Computed values

An In atom (bonded to 5 O; 3.42 Å from the defect) at interstitial H (charge -1; as H on metal; nearest metals In at 1.9 Å, In at 1.9 Å, In at 2.5 Å, In at 3.1 Å and In at 3.4 Å) in amorphous In-Zn-O with In:Zn = 2:1 was studied in LAK on r2SCAN geometries (remark: such values missed their lab check, which had only other elements; a learned potential made the glass; the structure isn't a minimum in HSE06; usually not the lowest form at this charge; includes a lasting rearrangement of the glass), where its ¹¹⁵In nuclear quadrupole coupling constant (C_Q) equals -129 MHz.
An In atom (bonded to 5 O; to 6 O without the defect; 3.64 Å from the defect) at interstitial H (charge -1; as a hydroxyl; nearest metals In at 2.6 Å, In at 2.7 Å, In at 2.7 Å, In at 3.0 Å and In at 3.1 Å) in amorphous In-Zn-O with In:Zn = 5:1 was studied in HSE06 on r2SCAN geometries (remark: such values missed their lab check, which had only other elements; a learned potential made the glass; it may ionize in a larger cell; metals trap two of the electrons, and in HSE06 such forms are almost never as stable as charge +1; includes a lasting rearrangement of the glass), where its ¹¹⁵In nuclear quadrupole coupling constant (C_Q) equals 201 MHz.